## C3N3Si2Ti8 (P-3m1, #164)
DFT-PBEsol results
DOS near EF (about ±0.4 eV): 0.310 states/eV per atom

## ordered InAs0.4Sb0.6 (R-3m, #166)
DFT (LDA) results
DOS near EF (about ±0.2 eV): 0.555 states/eV per atom